Bi8RuSb3S16Br4 (space group C2/m) by r2SCAN+rVV10 → largest site-resolved magnetic moment 0.33 μB, magnetization 0.00 T, E(lowest non-FM order) − E(FM) -15 meV per magnetic atom
FeCo4 (space group I4/m), dilute Pd solute by r²SCAN → enthalpy of dissolution per Pd atom 0.36 eV, solution enthalpy ΔH_sol of Pd at the solid solubility limit 0.44 eV, ΔV per Pd atom 4.4 Å3
FeNiPt₂ (space group P4/mmm, #123) by r²SCAN → lowest antisite pair formation energy 0.45 eV
ordered Mg₀.₇₅Zn₀.₂₅Se (space group P-43m, #215) by HSE06 → calculated E_gap 3.22 eV
Sc₃Cu₄Si₄ (121) surface (space group Immm, #71) by r²SCAN → WF 4.31 eV
Ta₄VGe₃ (110) surface (space group I4/mcm, #140), slab: large by r²SCAN → ΔE_N* (r2SCAN) -2.56 eV
CaLaCrMoO₆ (010) surface (space group Pc, #7) by r2SCAN+U → anion-site hydrogen adsorption energy ΔE_ads -0.87 eV
Co2Ir (space group Cm), dilute Si solute by r²SCAN → enthalpy of dissolution per Si atom -0.91 eV, solution enthalpy ΔH_sol of Si at the solid solubility limit 0.79 eV, ΔV per Si atom 0.4 Å3
Ni₄FeS₄ (213) surface (space group I-42m, #121) by r²SCAN → surface energy per unit area 0.62 J/m2
CaAl(HAsO₄)(AsO₄)·2H₂O (space group P2₁, #4) by r2SCAN+rVV10 → mean atomic volume 11.5 A^3/atom
PbZrO₃ (space group I4/m, #87) by r2SCAN+rVV10, harmonic → min ω_opt(Γ) (r2SCAN, < 0 if imaginary) -39 1/cm, r2SCAN frequency of the highest-lying Γ phonon before the LO-TO correction 770 1/cm, ω_min at cell-doubling q-points (r2SCAN, negative if imaginary) -27 1/cm, frequency of the leading phonon instability in r²SCAN (negative, 0 if no mode is unstable) -39 1/cm, r²SCAN maximum phonon frequency ω_max 786 1/cm
Zr₄O (space group R-3, #148) by PBEsol → calculated density 6.84 g cm⁻³, decomposition energy (negative if stable) 0 meV/atom, N(EF) 0.43 per eV per atom
Ga₄GeSb₂Te (space group I-42m, #121) by HSE06+D3 → calculated E_gap 0.96 eV
As₂O₅ (space group P2₁2₁2₁, #19) by HSE06 → calculated direct gap Eg^dir 3.77 eV, calculated E_gap with SO coupling 3.77 eV
Sc₂GeO₅ (space group C2/c, #15) by r2SCAN+rVV10 → E_f -3.12 eV per atom
Bi₂(SeO₃)₂(SeO₄) (space group C2/c, #15), nitrogen substitutional on oxygen by the study of a defect (r2SCAN, along one configuration coordinate) → Huang–Rhys parameter S of the defect center 15.2, acceptor-related photoluminescence bandwidth (room temperature) 0.693 eV
In2S3 (space group R-3c) by HSE06 → net magnetization 0.00 μB per atom
corundum-type Mg4Ta2O9 (space group P-3c1), (10-10) surface by r²SCAN → surface energy per unit area 1.36 J/m2
Pt₃CuAl (151) surface (space group Cmcm, #63) by r²SCAN → surface energy per unit area 1.66 J/m2
LiPd₇ (space group Fm-3m, #225) by r²SCAN → calculated E_gap 0.00 eV
EuOBr (space group P4/nmm) by r2SCAN+rVV10 (remark: the magnetic order is undecided) → largest site-resolved magnetic moment 5.99 μB, magnetization 1.14 T, abs(P(EF)) 100 %, E(lowest non-FM order) − E(FM) 1 meV per magnetic atom
TaXe₁₅N₁₆H₁₆O₄₈F₃₂ (space group Cm, #8) by r2SCAN+D4 (remark: the magnetic order is undecided) → net magnetization 0.01 μB per atom
orthorhombic SrRuO₃ by r²SCAN → elongation of the Wulff shape 1.07, flatness of the crystal's equilibrium form 1.04, dominant facet family's share of the equilibrium crystal shape (ECS) area 21 %, ⟨γ⟩_Wulff 1.344 J/m2, ΔEf (5 nm particle) -1.925 eV per atom, Wadell sphericity of the Wulff polyhedron 0.96
Y₃VO₆ (space group R-3, #148), element: O, face: (1 1 3) by r2SCAN+U → formation energy of a surface O vacancy 5.15 eV